When titanium-doped ZrO2 in the polar Pca2_1 phase, Ti on 6.25% of cation sites (0% biaxially strained (001) film, disorder represented by a single Zr30Ti2O64 SQS, concerted polarization flip via Pbcm as the oxygens pass between cations from one side of their plane to the other) is calculated with r2SCAN+rVV10, the average anion displacement relative to the cations is 0.710 Å and the mean effective charge of an anion over its switching displacement is -2.02 e.
We ran r2SCAN+rVV10 on polar orthorhombic (Pca21) ZrO2 with Y on 6.25% of the cation sites and compensating vacancies on 1.56% of the O sites ((001) film at -2% biaxial strain, one quasi-random Zr30Y2O63 cell, uniform polarization reversal with the polar and spacer layers swapping roles) and found that its average anion displacement relative to the cations is 0.549 Å and its mean effective charge of an anion over its switching displacement is -2.05 e.
When polar orthorhombic (Pca21) ZrO2 with Ga on 12.5% of the cation sites and compensating vacancies on 3.12% of the O sites (stress-free, one quasi-random Zr28Ga4O62 cell, uniform polarization reversal with oxygen crossing the cation planes, through Pbcm) is calculated with r2SCAN+rVV10 (remark: the polar phase is strongly distorted; includes an atom's hop to another site), the average anion displacement relative to the cations is 0.841 Å and the mean effective charge of an anion over its switching displacement is -2.00 e.
When Al0.75Sc0.25N (wurtzite), In content 2.08% of cation sites (zero stress, single Al35Sc12InN48 SQS, homogeneous polarization switching via the nonpolar h-BN-like phase) is calculated with r2SCAN+rVV10, the average anion displacement relative to the cations is 1.109 Å and the mean effective charge of an anion over its switching displacement is -3.00 e.
We ran r2SCAN+rVV10 on vacancy-compensated In-doped Pca2₁ Hf0.5Zr0.5O2, In on 12.5% of cation sites and vacancies on 3.12% of O sites (zero stress, single Hf14Zr14In4O62 SQS, homogeneous polarization switching via the tetragonal phase) (remark: the tetragonal structure is distorted) and found that its average anion displacement relative to the cations is 0.469 Å and its mean effective charge of an anion over its switching displacement is -1.96 e.
We ran r2SCAN+rVV10 on vacancy-compensated Ga-doped Pca2₁ Hf0.5Zr0.5O2, Ga on 6.25% of cation sites and vacancies on 1.56% of O sites (+1% biaxially strained (111) film, disorder represented by a single Hf15Zr15Ga2O63 SQS, concerted polarization flip via Pbcm as the oxygens pass between cations from one side of their plane to the other) and found that its average anion displacement relative to the cations is 0.767 Å and its mean effective charge of an anion over its switching displacement is -2.02 e.
We ran r2SCAN+rVV10 on tellurium-doped HfO2 in the polar Pca2_1 phase, Te on 3.12% of cation sites (no applied stress, Hf31TeO64 quasirandom supercell (one configuration), homogeneous reversal via polar-spacer layer interchange) and found that its average anion displacement relative to the cations is 0.564 Å and its mean effective charge of an anion over its switching displacement is -1.91 e.
When vacancy-compensated B-doped Pca2₁ ZrO2, B on 12.5% of cation sites and vacancies on 3.12% of O sites (stress-free, single Zr28B4O62 special quasirandom structure, collective polarization reversal through the Pbcm intermediate with oxygen crossing the cation planes) is calculated with r2SCAN+rVV10 (remark: the polar phase is strongly distorted), the average anion displacement relative to the cations is 0.860 Å and the mean effective charge of an anion over its switching displacement is -2.01 e.
We ran r2SCAN+rVV10 on HfO2 (Pca2₁) ((001) film, ε_biax = +2%, homogeneous ferroelectric switching, layer-swapping path (polar to spacer, spacer to polar)) and found that its average anion displacement relative to the cations is 0.530 Å and its mean effective charge of an anion over its switching displacement is -1.86 e.
When GaN (wurtzite), Er content 16.7% of cation sites (zero stress, single Ga40Er8N48 SQS, homogeneous polarization switching via the nonpolar h-BN-like phase) is calculated with r2SCAN+rVV10, the average anion displacement relative to the cations is 1.238 Å and the mean effective charge of an anion over its switching displacement is -2.99 e.
When silicon-doped HfO2 in the polar Pca2_1 phase, Si on 6.25% of cation sites (Hf30Si2O64 SQS (one configuration), (111) film strained biaxially by -1%, collective polarization reversal with role reversal of polar and spacer layers) is calculated with r2SCAN+rVV10, the average anion displacement relative to the cations is 0.409 Å and the mean effective charge of an anion over its switching displacement is -1.92 e.
We ran r2SCAN+rVV10 on Hf0.75Zr0.25O2 (Pca2₁) (stress-free, single Hf24Zr8O64 special quasirandom structure, collective polarization reversal through the Pbcm intermediate with oxygen crossing the cation planes) and found that its average anion displacement relative to the cations is 0.691 Å and its mean effective charge of an anion over its switching displacement is -2.04 e.